Computed values

With r2SCAN, we obtain for MgBeZn2O4 (#121) a formation energy per atom of -2.23 eV atom⁻¹.